Simulation summary

According to CCSD(T)//ωB97X-D3(BJ), the gas-phase ion-pair formation e⁻ + Se(tBu)Cl → Se(tBu)⁺ + Cl⁻ + e⁻ (remark: not checked against measurements) has a 0 K thermochemical limit for the reaction of 7.62 eV.
According to CCSD(T)//ωB97X-D3(BJ), dissociative electron attachment to gas-phase AsF4 yielding F⁻ and AsF3 (remark: not checked against measurements) has a 0 K thermochemical limit for the reaction of -1.89 eV.
At the CCSD(T)//ωB97X-D3(BJ) level, the gas-phase dissociative electron attachment e⁻ + dmp → (CH3)2NCH2CH2 + CH2⁻ (parent molecule: 3-dimethylaminopropyl radical) (remark: not checked against measurements) shows a 0 K thermochemical limit for the reaction of 3.53 eV.
According to PBE0-D3(BJ)//ωB97X-D3(BJ), the gas-phase dissociative ionization e⁻ + MoO2MeCl → MoO2Cl⁺ + CH3 + 2 e⁻ (remark: not checked against measurements) has a 0 K thermochemical limit for the reaction of 12.30 eV.
At the B2GP-PLYP-D3(BJ)//ωB97X-D3(BJ) level, dissociative electron attachment to gas-phase SiHBr yielding Br⁻ and SiH (remark: not checked against measurements) shows a 0 K thermochemical limit for the reaction of 0.46 eV.
At the B2GP-PLYP-D3(BJ)//ωB97X-D3(BJ) level, the gas-phase dissociative ionization e⁻ + SiCl3(OSiH3) → SiCl2(OSiH3)⁺ + Cl + 2 e⁻ (remark: not checked against measurements) shows a 0 K thermochemical limit for the reaction of 11.98 eV.
At the ωB97M-V//ωB97X-D3(BJ) level, the gas-phase reaction e + (SiF3)2O → SiF3OSiF2 + F⁺ + 2e (parent molecule: hexafluorodisiloxane) (remark: not checked against measurements) shows a 0 K thermochemical limit for the reaction of 24.47 eV.
According to ωB97M-V//ωB97X-D3(BJ), the gas-phase dissociative ionization e⁻ + AsMe2(SMe) → AsMe2 + SMe⁺ + 2 e⁻ (remark: not checked against measurements) has a 0 K thermochemical limit for the reaction of 11.78 eV.
At the r2SCAN-D4//ωB97X-D3(BJ) level, the gas-phase reaction e + PbBr3 → PbBr2 + Br⁺ + 2e (remark: not checked against measurements) shows a 0 K thermochemical limit for the reaction of 12.88 eV.
At the ωB97M-V//ωB97X-D3(BJ) level, the gas-phase ion-pair formation e⁻ + H2Se → SeH⁺ + H⁻ + e⁻ (remark: not checked against measurements) shows a 0 K thermochemical limit for the reaction of 12.27 eV.
According to r2SCAN-D4//ωB97X-D3(BJ), the gas-phase dissociative electron attachment e⁻ + BMe2Et → BMe2 + C2H5⁻ (remark: not checked against measurements) has a 0 K thermochemical limit for the reaction of 4.32 eV.
According to CCSD(T)//ωB97X-D3(BJ), OH⁻ formation from Hf(OH)2 by gas-phase DEA with loss of neutral Hf(OH) (remark: not checked against measurements) has a 0 K thermochemical limit for the reaction of 3.89 eV.